Simulation summary

According to DFT-PBE, the (010) facet of WTi3CN [Imm2] (8.6 Å thick) has an electronic density of states near the Fermi level (within about 0.2 eV) of 0.798 states/eV per atom.